DFT results

## COSe (No. 160)
rVV10 results
elastic constant C33: 42.82 GPa
elastic constant C44: 3.07 GPa
Poisson's ratio (Hill average): 0.273

## Hf₃Ta₂C₃N₂ (No. 139)
r²SCAN results
elastic constant C33: 572.7 GPa
elastic constant C44: 167.9 GPa
Poisson's ratio (Hill average): 0.227
longitudinal speed of sound in a polycrystal: 6.302 km/s
transverse speed of sound in a polycrystal: 3.745 km/s
elastic Debye temperature: 545.5 K

## LiAuAl2Se4 (I-42m)
PBEsol results
elastic constant C33: 69.98 GPa
elastic constant C44: 17.06 GPa
Poisson's ratio (Hill average): 0.355
longitudinal speed of sound in a polycrystal: 3.836 km/s
transverse speed of sound in a polycrystal: 1.819 km/s
elastic Debye temperature: 213.9 K

## Ta6FeP2 (P-62m)
PBEsol results
elastic constant C33: 340.1 GPa
elastic constant C44: 107.4 GPa
Poisson's ratio (Hill average): 0.311
longitudinal speed of sound in a polycrystal: 5.098 km/s
transverse speed of sound in a polycrystal: 2.669 km/s
elastic Debye temperature: 357.6 K

## RbAlHf2O6 (P4/mmm)
PBEsol results
elastic constant C33: 392.2 GPa
elastic constant C44: 49.81 GPa
Poisson's ratio (Hill average): 0.270
longitudinal speed of sound in a polycrystal: 6.424 km/s
transverse speed of sound in a polycrystal: 3.604 km/s
elastic Debye temperature: 493.7 K

## SrPt₂O₆ (No. 162)
PBEsol results
elastic constant C33: 93.08 GPa
elastic constant C44: 36.71 GPa
Poisson's ratio (Hill average): 0.337
longitudinal speed of sound in a polycrystal: 4.387 km/s
transverse speed of sound in a polycrystal: 2.175 km/s
elastic Debye temperature: 301.7 K

## VMoNi₈ (No. 83)
r²SCAN results
elastic constant C33: 319.0 GPa
elastic constant C44: 142.3 GPa
Poisson's ratio (Hill average): 0.325
longitudinal speed of sound in a polycrystal: 6.326 km/s
transverse speed of sound in a polycrystal: 3.219 km/s
elastic Debye temperature: 482.0 K

## YSc₄AlN₆ (No. 156)
HSE06 results
elastic constant C33: 462.9 GPa
elastic constant C44: 143.4 GPa
Poisson's ratio (Hill average): 0.218
longitudinal speed of sound in a polycrystal: 9.396 km/s
transverse speed of sound in a polycrystal: 5.642 km/s
elastic Debye temperature: 827.8 K

## Sr2SI2 (R-3m)
rVV10 results
elastic constant C33: 32.38 GPa
elastic constant C44: 9.70 GPa
Poisson's ratio (Hill average): 0.273

## Al2PSb (P3m1), on the lattice of Ga2PSb
r²SCAN results
elastic constant C33: 154.5 GPa
elastic constant C44: 30.87 GPa
Poisson's ratio (Hill average): 0.272
longitudinal speed of sound in a polycrystal: 5.941 km/s
transverse speed of sound in a polycrystal: 3.326 km/s
elastic Debye temperature: 379.9 K

## Sr2PtGe (R3m)
HSE06 results
elastic constant C33: 23.01 GPa
elastic constant C44: 2.67 GPa
Poisson's ratio (Hill average): 0.301

## TaCo₃ (No. 139)
r²SCAN results
elastic constant C33: 407.6 GPa
elastic constant C44: 173.8 GPa
Poisson's ratio (Hill average): 0.277
longitudinal speed of sound in a polycrystal: 5.994 km/s
transverse speed of sound in a polycrystal: 3.331 km/s
elastic Debye temperature: 486.2 K

## Sc₆In₂ON (No. 123)
PBEsol results
elastic constant C33: 218.1 GPa
elastic constant C44: 81.76 GPa
Poisson's ratio (Hill average): 0.206
longitudinal speed of sound in a polycrystal: 6.544 km/s
transverse speed of sound in a polycrystal: 3.982 km/s
elastic Debye temperature: 507.9 K

## CaZrN₂ (No. 166)
r²SCAN results
elastic constant C33: 349.9 GPa
elastic constant C44: 116.3 GPa
Poisson's ratio (Hill average): 0.196
longitudinal speed of sound in a polycrystal: 8.416 km/s
transverse speed of sound in a polycrystal: 5.174 km/s
elastic Debye temperature: 717.9 K

## Bi₂OS₂ (No. 129)
vdW-DF-C09 results
elastic constant C33: 81.82 GPa
elastic constant C44: 18.94 GPa
Poisson's ratio (Hill average): 0.303

## TlSbF₆ (No. 166), relaxed from R3̄m
PBEsol results
elastic constant C33: 33.90 GPa
elastic constant C44: 5.01 GPa
Poisson's ratio (Hill average): 0.336
longitudinal speed of sound in a polycrystal: 2.298 km/s
transverse speed of sound in a polycrystal: 1.141 km/s
elastic Debye temperature: 149.1 K

## PtAgRu6 (P4/mmm)
PBEsol results
elastic constant C33: 461.6 GPa
elastic constant C44: 187.8 GPa
Poisson's ratio (Hill average): 0.270
longitudinal speed of sound in a polycrystal: 6.161 km/s
transverse speed of sound in a polycrystal: 3.460 km/s
elastic Debye temperature: 476.9 K

## V₃MoC₄ (No. 123), cell parameters taken from V₃CrC₄
HSE06 results
elastic constant C33: 972.5 GPa
elastic constant C44: 234.3 GPa
Poisson's ratio (Hill average): 0.235
longitudinal speed of sound in a polycrystal: 10.82 km/s
transverse speed of sound in a polycrystal: 6.369 km/s
elastic Debye temperature: 1029 K

## Pd₂Te (No. 194)
r²SCAN results
elastic constant C33: 145.7 GPa
elastic constant C44: 49.30 GPa
Poisson's ratio (Hill average): 0.392
longitudinal speed of sound in a polycrystal: 4.011 km/s
transverse speed of sound in a polycrystal: 1.688 km/s
elastic Debye temperature: 211.0 K

## InAl₂C (No. 194)
r²SCAN results
elastic constant C33: 245.3 GPa
elastic constant C44: 27.73 GPa
Poisson's ratio (Hill average): 0.260
longitudinal speed of sound in a polycrystal: 6.144 km/s
transverse speed of sound in a polycrystal: 3.501 km/s
elastic Debye temperature: 472.5 K

## GeBr₂ (No. 164)
r²SCAN+rVV10 results
elastic constant C33: 23.40 GPa
elastic constant C44: 6.93 GPa
Poisson's ratio (Hill average): 0.272

## SrMgPd₂Hg (No. 119), cell parameters taken from SrMgPd₂Zn
HSE06 results
elastic constant C33: 133.4 GPa
elastic constant C44: 22.53 GPa
Poisson's ratio (Hill average): 0.393
longitudinal speed of sound in a polycrystal: 3.698 km/s
transverse speed of sound in a polycrystal: 1.552 km/s
elastic Debye temperature: 188.8 K

## CaGe₂S₃ (No. 164)
HSE06 results
elastic constant C33: 114.0 GPa
elastic constant C44: 58.98 GPa
Poisson's ratio (Hill average): 0.221
longitudinal speed of sound in a polycrystal: 5.864 km/s
transverse speed of sound in a polycrystal: 3.510 km/s
elastic Debye temperature: 418.3 K

## NbSSe (No. 160)
rVV10 results
elastic constant C33: 51.18 GPa
elastic constant C44: 7.42 GPa
Poisson's ratio (Hill average): 0.296

## WCo₄Ga₃ (No. 123)
r²SCAN results
elastic constant C33: 264.7 GPa
elastic constant C44: 150.2 GPa
Poisson's ratio (Hill average): 0.304
longitudinal speed of sound in a polycrystal: 5.749 km/s
transverse speed of sound in a polycrystal: 3.052 km/s
elastic Debye temperature: 446.1 K

## Cs₂MnF₄ (No. 139)
PBEsol results
remark: not the ground state
elastic constant C33: 54.07 GPa
elastic constant C44: 9.23 GPa
largest spin moment on one atom: 4.308 μB
Poisson's ratio (Hill average): 0.321
longitudinal speed of sound in a polycrystal: 3.344 km/s
transverse speed of sound in a polycrystal: 1.717 km/s

## AgHg₂GaS₄ (No. 121)
r²SCAN results
elastic constant C33: 73.38 GPa
elastic constant C44: 23.16 GPa
Poisson's ratio (Hill average): 0.375
longitudinal speed of sound in a polycrystal: 3.727 km/s
transverse speed of sound in a polycrystal: 1.665 km/s
elastic Debye temperature: 194.5 K

## Ba2CoAgN (P4/mmm)
PBEsol results
elastic constant C33: 244.6 GPa
elastic constant C44: 20.45 GPa
Poisson's ratio (Hill average): 0.289
longitudinal speed of sound in a polycrystal: 3.978 km/s
transverse speed of sound in a polycrystal: 2.168 km/s
elastic Debye temperature: 253.9 K

## ordered Ba₁.₅Ca₀.₅Ti₂O₅ (No. 139), cell parameters taken from Ba₃EuTi₄O₁₀
r²SCAN results
remark: doubtful: the cells may be in different spin or electronic states, so their differences needn't come from the stated change
elastic constant C33: 158.6 GPa
elastic constant C44: 66.00 GPa

## CaCoCuSi₂ (No. 119)
HSE06 results
remark: doubtful: a missing or small moment may come from starting with too little spin, or none
elastic constant C33: 186.9 GPa
elastic constant C44: 70.70 GPa

## C₄Cl₃CoO₄Pb (No. 146)
LDA+U results
elastic constant C33: 31.31 GPa
elastic constant C44: 5.98 GPa
Poisson's ratio (Hill average): 0.344

## ScIn₃C₃ (No. 194)
r²SCAN results
elastic constant C33: 181.1 GPa
elastic constant C44: 73.88 GPa
Poisson's ratio (Hill average): 0.251
longitudinal speed of sound in a polycrystal: 5.859 km/s
transverse speed of sound in a polycrystal: 3.378 km/s
elastic Debye temperature: 448.2 K